Computed values

LaYGa₂Ge₂ (P-3m1) by HSE06 (remark: doubtful: the cell's symmetry or starting geometry may have kept it from a lower structure) => density of states within about 0.2 eV of the Fermi level 0.182 states/eV per atom
K₂RbBiF₆ (R3), biaxially strained by +3% in the (11-20) plane by PBEsol (remark: without LO-TO splitting) => highest zone-center phonon frequency 411 cm-1